Calculated properties

Formula, Space group, System, Method, Remark, Result
amorphous HfO2 with 6.7 OH per nm², -, "O atom (in C4H10O3P; bonded to H and P; donating an H bond to O) of reacted BuPO3H2 (split into C4H10O3P (on Hf) and H (on O)), coverage 0.42 per nm²", r2SCAN ΔSCF on r2SCAN+rVV10 geometries, "its lab check passed, but had no case like this; one small patch, and a learned potential made the glass; other products may be lower", "O 1s binding energy (referenced to the vacuum level of the adsorbate-free surface, calibrated to one measured line) 536.97 eV; binding energy offset of the oxygen 1s photoemission peak from the substrate's own peak 2.62 eV; O 1s initial-state shift vs. the substrate line 0.93 eV; relaxation contribution to the O 1s chemical shift with respect to the substrate peak 1.69 eV"
Si-doped Σ3(110) twist grain boundary in bcc tungsten, -, solute coverage of one atom per 0.85 nm², DFT (PBEsol), the same calculation in r2SCAN missed its lab check, "E_seg,min (from a bulk W substitutional site, negative if bound) -0.27 eV"
(001) silicon with a SiO₂ overlayer, -, "Si dangling bond (backed by three Si, a centre of the Pb family) near the interface, 0.9 Å into the Si from interface 1, total charge 0, reaction: Si-F + H2O → Si-OH + HF", HISS, one path at one site in one model; the reactants have a lower arrangement; the products have a lower arrangement; not checked against measurements, ΔE = E_final − E_initial 0.07 eV
a-InGaZnO₄ (cooling rate 3 K/ps), -, "Zn atom (neighbours O at 1.90, 1.94 and 2.07 Å; H at 1.74 Å; nearest metal Ga at 3.18 Å; 1.74 Å from the defect) at an O vacancy holding one H (charge +1; as H on metal; the missing O was bonded to 1 In, 1 Ga and 1 Zn; nearest metals Zn at 1.8 Å, In at 2.0 Å, Ga at 2.5 Å, Ga at 3.3 Å and In at 3.7 Å)", LAK ΔSCF on r2SCAN geometries, "not checked against measurements; a learned potential made the glass; without the cell's charged background, about 0.2 eV higher per unit of positive charge", "Zn 2p chemical shift in binding energy, referenced to the average of all Zn sites in the defect-free film 0.50 eV"
diamond cubic Si, -, "substitutional Te paired with substitutional Te (TeSi–TeSi), total spin moment of 1 μB in the +1 charge state and 0 μB in the 0 charge state", DD-r2SCAN, depends on the cell's size; such values missed their lab check, "photon energy of vertical emission on electron capture at charge +1, if radiative 0.12 eV; vertical defect-to-conduction-band transition energy, initial charge 0 0.15 eV; Eem for hole capture at q = 0 (vertical, if radiative) 1.00 eV; vertical photoionisation energy for hole release from charge state +1 1.03 eV"
amorphous indium zinc oxide with an atomic In:Zn ratio of 1:2, -, "O atom (neighbours Zn at 1.94 Å (which has 3 O), Zn at 2.03 Å (4 O), In at 2.19 Å (6 O), In at 2.28 Å (6 O); 2.77 Å from the defect) at an O vacancy holding one H (charge -1; as H on metal; the missing O was bonded to 4 Zn; nearest metals Zn at 1.8 Å, Zn at 1.8 Å, Zn at 2.0 Å, Zn at 2.1 Å and Zn at 2.9 Å)", LAK ΔSCF on r2SCAN geometries, "not checked against measurements; a learned potential made the glass; it may ionize in a larger cell; metals trap two of the electrons, and in HSE06 such forms are almost never as stable as charge +1; without the cell's charged background, about 0.2 eV higher per unit of positive charge", "O 1s chemical shift in binding energy, referenced to the average of all O sites in the defect-free film 0.22 eV"
gas-phase ligand exchange SiH(N(CH₃)₂)3 + Zn(C₂H₅)₂ → Si(CH₂CH₃)(N(CH₃)₂)3 + ZnH(C₂H₅), -, -, transition-state theory with Eckart tunneling on ωB97M-V//ωB97X-D3(BJ), not checked against measurements, "log10 P_rxn (per collision, T = 100 °C, high-pressure limit) -21.9; log10 P_rxn (per collision, T = 200 °C, high-pressure limit) -18.9; log10 P_rxn (per collision, T = 300 °C, high-pressure limit) -16.9; log10 P_rxn (per collision, T = 400 °C, high-pressure limit) -15.5"
α-cristobalite SiO₂(101) surface with 4.9 single silanol groups per nm², -, "band of the bend of OH bonded to Si (the higher in wavenumber of 2 such; one mode per cell) at the reacting site before the step O-Hf(C5H5)2Cl* + H2O → O-Hf(C5H5)2(OH)* + HCl (earlier: HfCp2Cl2 binds at O-H and loses Cl as HCl), lateral cell size 1.6 nm²", DFT (PBEsol), "not checked against measurements; rough, from few k-points", "integrated IR absorption intensity per cell, summed over both in-plane polarisations 33 km/mol"
Nb(110) with its terrace covered by 0.8 Br per nm², -, "etch step *NbBr2 + *Br → NbBr3(g) (the Nb is an adatom, and takes Br from the terrace), lateral cell area of 1.23 nm²", transition-state theory on r2SCAN+rVV10, not checked against measurements; a higher saddle may lie on the way; the products lie above the transition state, log10(k/s⁻¹) for barrier crossing at 25 °C 4.4; log10(k/s⁻¹) for barrier crossing at 250 °C 7.8; log10(k/s⁻¹) for barrier crossing at 600 °C 9.6
SiH₃SiH₂ on Si-terminated tetragonal MoSi₂(112) with 2.4 (CH₃)₃CN nm⁻² preadsorbed, -, simulation cell of 1.65 nm² in the surface plane, optB88-vdW//rev-vdW-DF2, the same calculation in rev-vdW-DF2 missed its lab check on clean surfaces, formation energy referenced to gas-phase SiH₄ and H₂ -0.49 eV
decomposition of surface-bound CHOH to surface-bound HCO and H on Si-terminated ZrSi₂(021) (c < a < b), -, -, harmonic transition-state theory on optB88-vdW//rev-vdW-DF2, the same calculation in rev-vdW-DF2 missed its lab check on barriers, log10 kf(200 °C) in s⁻¹ 9.6; log10 kf(300 °C) in s⁻¹ 10.2; log10 kf(400 °C) in s⁻¹ 10.7; log10 of the reverse reaction rate per site in s⁻¹ at unit coverages and 300 °C 2.8
rutile SnO₂, P4₂/mnm, "Ca incorporated on the Sn sublattice (CaSn), charge 0, spin 1, about C2v symmetry, nucleus: Sn with 6 O at 2.00 to 2.09 Å, 3.67 Å from the atom with the most spin, mean of 4 alike", DD-PBE0 on HSE06 geometries, the isotropic part lacks core polarization, isotropic component of the tin-119 hyperfine tensor 7.66 MHz; axial component b of the tin-119 hyperfine tensor (A∥ = A_iso + 2b) -0.53 MHz
rutile GeO2, P42/mnm, "Gd on Ge's site, in the growth that favours it most, with chemical potentials relative to the elements of -8.31 eV for Gd and -3.25 eV for Ge", r2SCAN with HSE06 band edges, the guest's 4f shell is frozen; not checked against measurements, formation energy at the VBM for charge state -1 5.97 eV; defect formation energy at mid-gap 4.09 eV
gaseous Zr(NEtMe)2, -, name: bis(ethylmethylamido)zirconium, binary-encounter-Bethe (BEB) theory on G0W0 levels//ωB97X-D3(BJ), not checked against measurements; a ground state's spin is unsure; spin-contaminated, total electron-impact ionization cross section Q_ion(8 eV) 1.68 Å²; total electron-impact ionization cross section Q_ion(10 eV) 3.34 Å²; total electron-impact ionization cross section Q_ion(12 eV) 5.04 Å²; total electron-impact ionization cross section Q_ion(15 eV) 8.23 Å²; total electron-impact ionization cross section Q_ion(20 eV) 14.6 Å²; total electron-impact ionization cross section Q_ion(30 eV) 23.1 Å²
bare GaAs(110), -, "band of the rock of CH3 bonded to Si (mixed with the antisymmetric Si-C stretch of CH3 bonded to Si; the 3rd highest in wavenumber of 3 such; 3 modes per cell) at the reacting site after the step SiMe3(NMe2) → SiMe3* + NMe2*, 1.4 nm² cell", r2SCAN+rVV10, the product may have lower forms, weight of the assigned motion in the band 66 %
Ti₂N, P4₂/mnm, "Ga incorporated on the N sublattice (GaN), Δμi ≤ 0 and vacancy E_f ≥ 0 as the only bounds on the rich limits, no limits from other compounds", PBEsol on r2SCAN geometries, not checked against measurements, "solution energy of Ga under Ti-rich conditions, relative to bulk Ga 2.54 eV; solution energy of Ga under N-rich conditions, relative to bulk Ga 6.96 eV"